Simulation summary

Crystal	Symmetry	Case	Theory	Result
titanium dioxide(B)	C2/m	-0.8% isotropic strain within the (001) plane	GFN1-xTB (tight binding)	energy relative to the unstrained cell 1.303 meV/atom; mean in-plane stress, positive in tension -2.498 GPa
ditungsten nitride	I41/amd	-	DFT-PBEsol	volume 11.9 Å³/atom